With PBE0-D3(BJ)//ωB97X-D3(BJ), we obtain for the gas-phase dissociative electron attachment e⁻ + GeMeBr3 → GeMeBr2 + Br⁻ (remark: not checked against measurements) an E_th (thermochemical, 0 K) of 0.06 eV.
Calculations on AsOCl2⁻ formation by electron attachment to gas-phase AsOCl3 with loss of a neutral chlorine atom with CCSD(T)//ωB97X-D3(BJ) (remark: not checked against measurements) yield an E_th (thermochemical, 0 K) of -1.32 eV.